| compound | system | method | remark | thermochemical threshold energy at 0 K [eV] |
|---|---|---|---|---|
| gas-phase dissociative electron attachment e⁻ + HNsBu2 → CH3CH2CH(CH3)NHC(CH3)CH2CH3 + H⁻ | parent molecule: di-sec-butylamine | CCSD(T)//ωB97X-D3(BJ) | not checked against measurements | 3.12 |